DFT results

| Formula | Symmetry | Functional | Remark | Formation energy referenced to the P6/mmm phases of Li3N and Li3P [meV atom⁻¹] |
|---|---|---|---|---|
| Li9PN2 | #166 | PBEsol | doubtful: the cell and its end members may not have kept one structure | 57.36 |